r²SCAN gives B on Si's site next to Ga on Si's site in 4H-SiC in P63mc (4H polytype, charge 0, on the Si site with 4 C at 1.89 to 1.90 Å) (remark: such values missed their lab check) an initial-state C 1s binding-energy shift from the perfect crystal (one atom 6.0 Å from the defect's centre) of 0.22 eV and an initial-state C 1s binding-energy shift from the perfect crystal (one atom 6.3 Å from the defect's centre) of 0.19 eV.
r²SCAN predicts that Hg on C's site in C in Fd-3m (charge -2) (remark: such values missed their lab check; one k-point can split like atoms by about 0.3 eV) has an initial-state C 1s binding-energy shift from the perfect crystal (mean over 3 atoms 1.9 Å from the defect's centre, the lower in value of 2 sorts there) of -3.93 eV, an initial-state C 1s binding-energy shift from the perfect crystal (one atom 1.9 Å from the defect's centre, the higher in value of 2 sorts there) of -3.85 eV and an initial-state C 1s binding-energy shift from the perfect crystal (mean over 11 atoms 2.6 Å from the defect's centre) of -1.63 eV.